crystal & symmetry & functional & result \\
\hline
tetragonal Fe$_{2}$LaO$_{7}$Sr$_{2}$ & I4/mmm & r²SCAN+U & mean Bader basin volume (Sr) 16.4 Å³; mean Bader basin volume (La) 17.1 Å³; mean Bader basin volume (Fe) 6.8 Å³; mean Bader basin volume (O) 12.8 Å³ \\
Fe2TiIn & P4/mmm & r2SCAN meta-GGA & mean Bader basin volume (Fe) 15.6 Å³; mean Bader basin volume (Ti) 11.0 Å³; mean Bader basin volume (In) 18.7 Å³ \\
hexagonal AlHf$_{3}$Sb$_{2}$Zr$_{3}$ & P-62m & r2SCAN meta-GGA & mean Bader basin volume (Hf) 19.8 Å³; mean Bader basin volume (Zr) 17.6 Å³; mean Bader basin volume (Al) 21.9 Å³; mean Bader basin volume (Sb) 31.2 Å³ \\
monoclinic Ba$_{2}$CeN$_{4}$Th & P2/m & r2SCAN meta-GGA & mean Bader basin volume (Ba) 24.7 Å³; mean Bader basin volume (Ce) 17.6 Å³; mean Bader basin volume (Th) 19.5 Å³; mean Bader basin volume (N) 17.0 Å³ \\
rhombohedral GdNaTe$_{2}$ & R-3m & r²SCAN+rVV10 & mean Bader basin volume (Na) 10.1 Å³; mean Bader basin volume (Gd) 18.8 Å³; mean Bader basin volume (Te) 48.8 Å³ \\
monoclinic Cs$_{4}$I$_{7}$La & C2/m & r²SCAN+rVV10 & mean Bader basin volume (Cs) 41.5 Å³; mean Bader basin volume (La) 22.6 Å³; mean Bader basin volume (I) 56.4 Å³ \\
Ba2IrPdN & P4/mmm & r²SCAN+rVV10 & mean Bader basin volume (Ba) 25.5 Å³; mean Bader basin volume (Ir) 26.3 Å³; mean Bader basin volume (Pd) 32.6 Å³; mean Bader basin volume (N) 11.9 Å³ \\
tetragonal Ag$_{2}$GeMgS$_{4}$ & I-4 & r2SCAN meta-GGA & mean Bader basin volume (Ag) 22.3 Å³; mean Bader basin volume (Mg) 6.4 Å³; mean Bader basin volume (Ge) 13.0 Å³; mean Bader basin volume (S) 28.7 Å³ \\
orthorhombic AgRu$_{5}$Sc$_{6}$ & Immm & r2SCAN meta-GGA & mean Bader basin volume (Sc) 10.2 Å³; mean Bader basin volume (Ru) 23.4 Å³; mean Bader basin volume (Ag) 22.4 Å³ \\
Y2Au3Al4Si2 & Cmmm & r2SCAN meta-GGA & mean Bader basin volume (Y) 16.0 Å³; mean Bader basin volume (Au) 34.8 Å³; mean Bader basin volume (Al) 7.7 Å³; mean Bader basin volume (Si) 20.9 Å³ \\
tetragonal IrPd$_{2}$Pt & P4mm & r2SCAN meta-GGA & mean Bader basin volume (Ir) 14.9 Å³; mean Bader basin volume (Pd) 14.5 Å³; mean Bader basin volume (Pt) 15.4 Å³ \\
orthorhombic Al$_{5}$Au$_{2}$Ca & Immm & r2SCAN meta-GGA & mean Bader basin volume (Ca) 14.3 Å³; mean Bader basin volume (Au) 37.0 Å³; mean Bader basin volume (Al) 12.5 Å³ \\
hexagonal Bi$_{2}$PdY$_{6}$ & P-62m & r²SCAN+rVV10 & mean Bader basin volume (Y) 20.8 Å³; mean Bader basin volume (Pd) 40.5 Å³; mean Bader basin volume (Bi) 44.5 Å³ \\
monoclinic Ga$_{2}$IrSc & P2$_{1}$/m & r2SCAN meta-GGA & mean Bader basin volume (Sc) 11.2 Å³; mean Bader basin volume (Ir) 24.2 Å³; mean Bader basin volume (Ga) 15.7 Å³ \\
tetragonal CaGe$_{2}$RhZn & I-4m2 & r2SCAN meta-GGA & mean Bader basin volume (Ca) 13.7 Å³; mean Bader basin volume (Rh) 21.1 Å³; mean Bader basin volume (Zn) 14.3 Å³; mean Bader basin volume (Ge) 20.8 Å³ \\
monoclinic CeFeH$_{8}$Li$_{2}$ & P2/m & r2SCAN meta-GGA & mean Bader basin volume (Li) 3.2 Å³; mean Bader basin volume (Ce) 19.7 Å³; mean Bader basin volume (Fe) 11.0 Å³; mean Bader basin volume (H) 8.3 Å³ \\